| Formula | Space group | Case | Functional | Result |
|---|---|---|---|---|
| Cu2Ni2Sr2SiGe | #156 | 1/1 superlattice | PET-OMat-S (machine-learned potential) | Voigt–Reuss–Hill shear modulus 30.14 GPa; Hill-averaged Young's modulus 78.34 GPa; maximum zone-centre phonon frequency ω_max of the modelled cell 314.4 cm⁻¹; VRH Poisson's ratio 0.300; polycrystalline longitudinal sound velocity 4.374 km s⁻¹; vt (polycrystal) 2.339 km s⁻¹ |
| Ag2AlGaO4 (silver aluminum gallium oxide) | #166 | 1/1 superlattice | DFT-PBEsol | Voigt–Reuss–Hill shear modulus 56.02 GPa; Hill-averaged Young's modulus 150.8 GPa; elastic stiffness coefficient c11 270.7 GPa; elastic stiffness coefficient c12 88.90 GPa; elastic stiffness coefficient c13 80.04 GPa; elastic stiffness coefficient c33 467.3 GPa |
| ordered Cd0.5Hg0.5Se | #115 | 1/1 superlattice | vdW-DF3-opt2 | Voigt–Reuss–Hill shear modulus 12.79 GPa; Hill-averaged Young's modulus 35.22 GPa; VRH Poisson's ratio 0.377; polycrystalline longitudinal sound velocity 3.121 km s⁻¹; vt (polycrystal) 1.389 km s⁻¹; ΘD (elastic) 151.0 K |
| Zr-Ti-Ta-Co compound ZrTiTa2Co2 | #65 | 1/1 superlattice | EAM (force field) | Voigt–Reuss–Hill shear modulus 38.59 GPa; Hill-averaged Young's modulus 106.4 GPa; VRH Poisson's ratio 0.379; polycrystalline longitudinal sound velocity 4.338 km s⁻¹; vt (polycrystal) 1.915 km s⁻¹; ΘD (elastic) 253.9 K |
| KNaIn2As2 | Cm | 1 + 1 superlattice | SevenNet-0 (machine-learned potential) | Voigt–Reuss–Hill shear modulus 7.11 GPa; Hill-averaged Young's modulus 18.66 GPa; maximum zone-centre phonon frequency ω_max of the modelled cell 168.3 cm⁻¹; VRH Poisson's ratio 0.313; polycrystalline longitudinal sound velocity 2.562 km s⁻¹; vt (polycrystal) 1.336 km s⁻¹ |
| Ba2Au2In | Immm | - | PET-MAD-S 1.6 (machine-learned potential) | Voigt–Reuss–Hill shear modulus 16.13 GPa; Hill-averaged Young's modulus 42.51 GPa; maximum zone-centre phonon frequency ω_max of the modelled cell 99.21 cm⁻¹; VRH Poisson's ratio 0.318; polycrystalline longitudinal sound velocity 2.675 km s⁻¹; vt (polycrystal) 1.383 km s⁻¹ |
| Ba4GeP | #123 | - | PET-OMat-S (machine-learned potential) | Voigt–Reuss–Hill shear modulus 5.23 GPa; Hill-averaged Young's modulus 14.63 GPa; elastic stiffness coefficient c11 31.84 GPa; elastic stiffness coefficient c12 28.00 GPa; elastic stiffness coefficient c13 11.90 GPa; elastic stiffness coefficient c33 48.21 GPa |
| CdHgRu4P2 | C2/m | 2 + 2 superlattice | PET-OMat-S (machine-learned potential) | Voigt–Reuss–Hill shear modulus 41.86 GPa; Hill-averaged Young's modulus 114.0 GPa; VRH Poisson's ratio 0.362; polycrystalline longitudinal sound velocity 4.335 km s⁻¹; vt (polycrystal) 2.017 km s⁻¹; ΘD (elastic) 269.9 K |